First-principles data

crystal	symmetry	case	theory	remark	maximum power factor per unit relaxation time (PF/τ) at 300 K [×10¹⁰ W/(m K² s)]	maximum power factor per unit relaxation time (PF/τ) at 600 K [×10¹⁰ W/(m K² s)]	maximum power factor per unit relaxation time (PF/τ) at 900 K [×10¹⁰ W/(m K² s)]
Cu4TiTe4	I-42m	holes	r²SCAN + SOC	The undoped crystal's own electrons and holes change the coefficient by 10 μV/K or more up to 10¹⁹ per cm³ at 900 K, and the second set's often at heavier doping and lower temperature too. Those values hang on the gap, and on giving electrons and holes the same relaxation time. r2SCAN usually makes a gap too narrow. HSE06 gives these bands a gap of 1.47 eV	18	41	53